Simulation summary

Rb2AgPdI6 (space group P21/c) by r2SCAN+rVV10 → density 5.28 g/cm³, energy above competing phases 14 meV/atom, cohesive energy 2.62 eV/atom, states at Fermi level 0.32 per eV per atom
Al1 Co4 Nb2 Si1 (space group P4/mmm) by DFT (r2SCAN) → density 7.71 g/cm³, energy above competing phases 52 meV/atom, cohesive energy 5.44 eV/atom, states at Fermi level 0.21 per eV per atom
Ca1 F3 Li1 (space group R-3c) by DFT-PBE → density 2.45 g/cm³, energy above competing phases 57 meV/atom, cohesive energy 4.87 eV/atom
Ag1 Ba3 Si5 (space group P-62m) by DFT (r2SCAN) → density 4.67 g/cm³, energy above competing phases 16 meV/atom, cohesive energy 4.07 eV/atom, states at Fermi level 0.38 per eV per atom
F3 Hg1 Mo1 (space group Pm-3m) by DFT-PBE → density 7.59 g/cm³, energy above competing phases 285 meV/atom, cohesive energy 3.50 eV/atom
Ac1 Mg1 O6 Ra1 Ta1 (space group P21/m) by DFT (r2SCAN) → density 9.16 g/cm³, energy above competing phases -39 meV/atom, cohesive energy 6.53 eV/atom
Cl2 Mn1 (space group Pbcn) by r2SCAN+U → density 3.13 g/cm³, energy above competing phases 17 meV/atom; vs experiment: Cl2 Mn1 (scacchite, R-3m): density = 2.977 g/cm³ (298 K, specific gravity)
Li1 Nb2 O4 (space group P-3m1) by DFT (r2SCAN) → density 5.58 g/cm³, energy above competing phases 153 meV/atom, cohesive energy 6.22 eV/atom, states at Fermi level 0.38 per eV per atom
beta-Lu2Si2O7 by DFT (r2SCAN) → density 6.24 g/cm³, energy above competing phases -28 meV/atom, cohesive energy 6.93 eV/atom; vs experiment: density = 6.23 g/cm³ (thortveitite type, monoclinic)
Cl3 Na1 Sr1 (space group R-3) by r2SCAN+rVV10 → density 2.55 g/cm³, energy above competing phases 66 meV/atom, cohesive energy 3.95 eV/atom
Cr1 Fe1 Li2 O4 (space group P-4m2) by DFT (r2SCAN) → density 4.37 g/cm³, cohesive energy 4.99 eV/atom
Au1 K1 Te1 (space group P63/mmc) by r2SCAN+rVV10 → density 6.64 g/cm³, cohesive energy 3.14 eV/atom, states at Fermi level 0.019 per eV per atom